P-doped Σ13 (431)[-111] symmetric tilt grain boundary in fcc Cu, area per solute atom of 0.98 nm² / RPBE (remark: only its sign in r2SCAN was checked against measurements) / Rice-Wang strengthening energy per solute atom (positive = strengthening, negative = embrittling), solute left at its as-cleaved site: -0.51 eV
HZO (Pc), N_O defect, at an O site coordinated by 2 Hf and 2 Zr (mean distance 2.19 Å), magnetic moment 1 μB in charge state 0 and 0 μB in charge state -1, metastable configuration in charge state 0 / HISS (remark: one charge is never the lowest (negative U); the host also self-traps holes; such barriers missed their lab check, and real ones can be far lower) / Marcus barrier for valence-band hole capture by the -1 charge state: 0.13 eV
Cl-terminated m-HfO2(-111) (9.2 Cl nm⁻²), reaction Hf* + 4 Cl* + 3 Hdmae(g) → Hf vacancy + HfCl(dmae)3(g) + 3 HCl(g) (dmae = 2-dimethylaminoethoxide) at a top Hf atom (originally bonded to 4 O and 3 Cl), surface unit cell of 1.31 nm² / rev-vdW-DF2//r2SCAN+rVV10 (remark: r2SCAN+rVV10 missed its lab check on which materials etch; includes the strain of a crowded layer; may include a rearrangement of the surface) / overall ΔE per removed atom: 0.31 eV
the reaction CH3CH(CH2)NC(CH3)NCH(CH3)CH3* → CH3CH(CH2)NC(CH2)NCH(CH3)CH3* + H* on Ni/Si-terminated NiSi(010) (axes b < a < c) / harmonic transition-state theory on r2SCAN+rVV10//rev-vdW-DF2 (remark: the same calculation in rev-vdW-DF2 missed its lab check on barriers) / log10(kf/s⁻¹) at 200 °C: 6.5 / log10(kf/s⁻¹) at 300 °C: 7.6 / log10(kf/s⁻¹) at 400 °C: 8.3
SiH3Br adsorbed on Si/Ti-terminated C54-TiSi2(131) (axes a < b < c) / r2SCAN+rVV10//rev-vdW-DF2 (remark: the same calculation in rev-vdW-DF2 missed its lab check; some starts fell apart, so it may be short-lived) / adsorption energy (negative values indicate binding): -1.71 eV / energy of formation from SiH4(g), HBr(g) and H2(g): -2.48 eV
wurtzite AlN co-doped with Ca (8.33% of cation sites) and Zr (8.33% of cation sites), (0001) thin film, in-plane biaxial strain -3%, one Al40Ca4Zr4N48 quasirandom supercell, homogeneous ferroelectric switching along the path through the planar h-BN-like configuration / PBEsol (remark: the same calculation in r2SCAN+rVV10 missed its lab check; real films switch at far lower fields) / homogeneous-switching coercive field from the path's steepest slope, forward: 44.1 MV/cm / theoretical intrinsic coercivity from the steepest slope of the polarization-reversal path, backward: 41.3 MV/cm
GaN(0001) with 75% of the surface Ga atoms terminated by OH and 25% by H2O, after adsorption of 7.6 HF/nm², reaction HF(g) → HF(surface, split or whole), surface unit cell of 1.05 nm² / HSE06//r2SCAN+rVV10 (remark: not checked against measurements; a rebuilt layer, which a real surface needn't reach; the polar slab has an unscreened field; the starting surface has a lower form) / average reaction energy from zero to this coverage: -1.12 eV
hexagonal tungsten carbide (P-6m2), randomly distributed F_C substitutional defects, C-site fraction 6%, overall site fraction 2.9/100, no phonons, direction-averaged / r2SCAN + Kubo-Greenwood on PBEsol geometries (remark: over 15% unsure, as the sampled cells differ; the extrapolation to zero broadening is over 20% unsure) / ρ0: 41.9 μΩ cm / specific residual resistivity of the defects ρ0/c: 14 μΩ cm per % of sites